* CoIrGeSi (P21, No. 4), (001) face, 9.6 Å thick layer: PET-MAD-S 1.6 (machine-learned potential) surface energy γ 1.36 J m⁻²
* Si4Ge3Sn (P3m1, No. 156): PBEsol lattice parameter a 3.992 Å, c-axis lattice parameter 13.16 Å